magnesium gold tin sulfide MgAu2SnS4 (P2, #3), (001) surface; r2SCAN meta-GGA; surface energy γ: 0.2 J/m2
ikunolite (Bi4S3), (0001) surface; r2SCAN+rVV10; surface energy γ: 0.2 J/m2
NiPd (R-3m), (02-21) surface; r2SCAN meta-GGA; surface energy γ: 1.8 J/m2
wurtzite HgSe (10-12) surface (P63mc, #186); r2SCAN+rVV10; surface energy γ: 0.3 J/m2
hafnium zirconium nitride HfZr5N6 (P63/mcm, #193), (11-20) surface; DFT (PBEsol); surface energy γ: 2.2 J/m2
POBr3 (Pnma), (001) surface; r2SCAN+rVV10; surface energy γ: 0.1 J/m2
aluminum antimonide AlSb, (331) surface; r2SCAN+rVV10 (remark: may be polar); surface energy γ: 1.0 J/m2
Ca3SnSe4 (P4/mmm), (112) surface; r2SCAN+rVV10; surface energy γ: 0.6 J/m2
Ga2Zr5N3 (R-3m), (01-12) surface; r2SCAN meta-GGA; surface energy γ: 1.6 J/m2
ScHf4TaGe4 (P4/m), (110) surface; r2SCAN meta-GGA; surface energy γ: 1.8 J/m2
half-Heusler ScRhTe (100) surface; r2SCAN+rVV10; surface energy γ: 1.4 J/m2
lithium phosphide LiP (P21/c, #14), (101) surface; r2SCAN meta-GGA; surface energy γ: 0.4 J/m2
LiSi3P3 (Pbam), (010) surface; r2SCAN meta-GGA; surface energy γ: 0.2 J/m2
orthorhombic FeS2 (010) surface, no spin; r2SCAN meta-GGA; surface energy γ: 1.4 J/m2
Ti3GaC2 MAX phase (10-10) surface; r2SCAN meta-GGA; surface energy γ: 2.1 J/m2
Au2ZrAl (Fm-3m), (111) surface; r2SCAN meta-GGA; surface energy γ: 1.2 J/m2
SnGe3Te4 (210) surface (Pm-3m, #221); r2SCAN+rVV10; surface energy γ: 0.4 J/m2
lanthanum platinum germanide La2PtGe3 (P6/mmm, #191), (11-21) surface; r2SCAN meta-GGA; surface energy γ: 1.0 J/m2
magnesium manganese sulfide MgMn2S4 (I41/amd, #141), (001) surface; r2SCAN meta-GGA (remark: may be polar); surface energy γ: 0.5 J/m2
tin selenide Sn3Se4 (Cmmm, #65), (310) surface; r2SCAN+rVV10; surface energy γ: 0.3 J/m2
intermetallic Fe7Ga (001) surface (I4/mmm, #139); r2SCAN meta-GGA; surface energy γ: 2.0 J/m2
niobium nickel antimonide NbNi12Sb3 (Pmm2, #25), (001) surface, no spin; r2SCAN meta-GGA; surface energy γ: 1.4 J/m2
Zr5NbC6 (C2/m), (131) surface; r2SCAN meta-GGA; surface energy γ: 1.6 J/m2
zinc-blende InAs (F-43m), (110) surface; r2SCAN+rVV10; surface energy γ: 0.7 J/m2 [observed: surface energy 0.43 J/m² (single crystal, (110) face, indentation)]